Simulation summary

* IrO2 (P42/mnm), diffusion of interstitial chlorine, at rest Cl takes a site of O and pushes that atom out: r2SCAN meta-GGA (remark: not checked against measurements; an unconverged hop may be higher; a lower path may have been missed; reaching this path from the most stable site may cost more) classical energy barrier to three-dimensional migration (no ZPE) 1.01 eV, 3D migration energy barrier Em with zero-point correction 1.01 eV
* NV2 (P-31m), diffusion of interstitial fluorine: RPBE on rescaled r2SCAN geometries (remark: not checked against measurements; reaching this path from the most stable site may cost more) classical energy barrier to three-dimensional migration (no ZPE) 1.85 eV, ZPE-corrected 3D migration barrier (ZPE from r2SCAN) 1.87 eV
* NZr (Fm-3m), diffusion of interstitial argon, at rest Ar takes a site of N and pushes that atom out: r2SCAN+rVV10 on rescaled r2SCAN geometries (remark: not checked against measurements; the small cell strains the interstitial, raising its energy; the small cell strains the saddle, raising its energy) classical energy barrier to three-dimensional migration (no ZPE) 1.71 eV, ZPE-corrected 3D migration barrier (ZPE from r2SCAN) 1.70 eV
* N2TaTi (I41/amd), diffusion of interstitial oxygen, on the way O takes a site of N and pushes that atom out: r2SCAN+rVV10 on rescaled r2SCAN geometries (remark: not checked against measurements; the real crystal is probably full of vacancies, unlike this ideal one) classical energy barrier to three-dimensional migration (no ZPE) 1.09 eV, ZPE-corrected 3D migration barrier (ZPE from r2SCAN) 1.07 eV
* AlRh (Pm-3m), diffusion of interstitial iodine: r2SCAN+rVV10 on rescaled r2SCAN geometries (remark: not checked against measurements; the small cell strains the interstitial, raising its energy; the small cell strains the saddle, raising its energy) classical energy barrier to three-dimensional migration (no ZPE) 0.73 eV, ZPE-corrected 3D migration barrier (ZPE from r2SCAN) 0.72 eV
* Mo3Al (Pm-3n), P migration by the interstitial mechanism: r2SCAN meta-GGA (remark: not checked against measurements) classical energy barrier to three-dimensional migration (no ZPE) 0.24 eV, 3D migration energy barrier Em with zero-point correction 0.22 eV
* PtAl2 (Fm-3m), B migration by the interstitial mechanism, at rest B takes a site of Pt and pushes that atom out: r2SCAN meta-GGA (remark: not checked against measurements; the lowest interstitial has a host atom off its site, which may take a high barrier to reach; in the undisturbed crystal it would dissolve less, bind to vacancies much more strongly and perhaps move faster; reaching this path from the most stable site may cost more) classical energy barrier to three-dimensional migration (no ZPE) 1.38 eV, 3D migration energy barrier Em with zero-point correction 1.40 eV
* NTa2 (P-31m), diffusion of interstitial carbon, at rest C takes a site of N and pushes that atom out: PBEsol on rescaled r2SCAN geometries (remark: not checked against measurements; the lowest interstitial has a host atom off its site, which may take a high barrier to reach; in the undisturbed crystal it would dissolve less, bind to vacancies more strongly and perhaps move faster; reaching this path from the most stable site may cost more) classical energy barrier to three-dimensional migration (no ZPE) 3.81 eV, ZPE-corrected 3D migration barrier (ZPE from r2SCAN) 3.76 eV
* Al3Ru2 (I4/mmm), diffusion of interstitial boron: r2SCAN+rVV10 on rescaled r2SCAN geometries (remark: not checked against measurements) classical energy barrier to three-dimensional migration (no ZPE) 2.25 eV, ZPE-corrected 3D migration barrier (ZPE from r2SCAN) 2.23 eV